Calculated properties

When HoInTe2 (R-3m, #166) is calculated with the study of doping limits (r2SCAN+rVV10, against HSE06's band edges), the E_C − E_F at the n-type doping limit is 0.77 eV, the Fermi-level limit for hole doping, measured upward from the top of the valence band is -1.01 eV and the max(n-type doping limit below CBM, p-type doping limit above VBM) is 0.77 eV.

When bismuth metasilicate (Cmc2_1, #36) is calculated with the study of doping limits (r2SCAN, against HSE06's band edges), the E_C − E_F at the n-type doping limit is 0.69 eV.

We ran the study of doping limits (r2SCAN, against HSE06's band edges) on Y3GaS6 (Cmc2_1, #36) and found that its E_C − E_F at the n-type doping limit is 0.36 eV and its Fermi-level limit for hole doping, measured upward from the top of the valence band is 0.42 eV.

We ran the study of doping limits (r2SCAN, against HSE06's band edges) on BaZr2O5 (Pnma, #62) and found that its E_C − E_F at the n-type doping limit is 0.60 eV and its Fermi-level limit for hole doping, measured upward from the top of the valence band is 1.51 eV.

We ran the study of doping limits (r2SCAN, against HSE06's band edges) on KMgSb (P4/nmm, #129) and found that its E_C − E_F at the n-type doping limit is -0.12 eV, its Fermi-level limit for hole doping, measured upward from the top of the valence band is -0.59 eV and its min(n-type doping limit below CBM, p-type doping limit above VBM) is -0.59 eV.

We ran the study of doping limits (r2SCAN+rVV10, against HSE06's band edges) on hafnium disulfide (R-3m, #166) and found that its E_C − E_F at the n-type doping limit is -1.08 eV and its Fermi-level limit for hole doping, measured upward from the top of the valence band is 0.63 eV.

We ran the study of doping limits (r2SCAN, against HSE06's band edges) on CuNb3O8 (P2_1/c, #14) and found that its E_C − E_F at the n-type doping limit is 1.16 eV and its Fermi-level limit for hole doping, measured upward from the top of the valence band is -0.04 eV.

When K4Hf5O12 (P-3m1) is calculated with the study of doping limits (r2SCAN, against HSE06's band edges), the E_C − E_F at the n-type doping limit is 0.01 eV and the Fermi-level limit for hole doping, measured upward from the top of the valence band is 0.47 eV.

When BeSnSb2 (I-42d) is calculated with the study of doping limits (r2SCAN, against HSE06's band edges), the E_C − E_F at the n-type doping limit is -0.18 eV and the Fermi-level limit for hole doping, measured upward from the top of the valence band is -0.33 eV.

We ran the study of doping limits (r2SCAN, against HSE06's band edges) on NaGaTe2 (I4/mcm, #140) and found that its E_C − E_F at the n-type doping limit is 0.08 eV and its Fermi-level limit for hole doping, measured upward from the top of the valence band is -0.14 eV.

When Cs2Li2P2Se6 (C2/m, #12) is calculated with the study of doping limits (r2SCAN, against HSE06's band edges), the E_C − E_F at the n-type doping limit is 1.202 eV.

When La3CuSiS7 (P6_3, #173) is calculated with the study of doping limits (r2SCAN+rVV10, against HSE06's band edges), the E_C − E_F at the n-type doping limit is 0.33 eV and the Fermi-level limit for hole doping, measured upward from the top of the valence band is -0.02 eV.

We ran the study of doping limits (r2SCAN, against HSE06's band edges) on Ba3As2P (P-62m, #189) and found that its E_C − E_F at the n-type doping limit is -0.09 eV, its Fermi-level limit for hole doping, measured upward from the top of the valence band is -0.36 eV and its min(n-type doping limit below CBM, p-type doping limit above VBM) is -0.36 eV.

We ran the study of doping limits (r2SCAN+rVV10, against HSE06's band edges) on tin(II) phosphite (Cc, #9) and found that its E_C − E_F at the n-type doping limit is 1.69 eV and its Fermi-level limit for hole doping, measured upward from the top of the valence band is 1.27 eV.

When HgZnSi2As4 (I-4, #82) is calculated with the study of doping limits (r2SCAN, against HSE06's band edges), the E_C − E_F at the n-type doping limit is 0.30 eV, the Fermi-level limit for hole doping, measured upward from the top of the valence band is 0.07 eV and the min(n-type doping limit below CBM, p-type doping limit above VBM) is 0.07 eV.

We ran the study of doping limits (r2SCAN, against HSE06's band edges) on Ba3Lu2O6 (I4/mmm, #139) and found that its E_C − E_F at the n-type doping limit is 0.18 eV and its Fermi-level limit for hole doping, measured upward from the top of the valence band is 0.41 eV.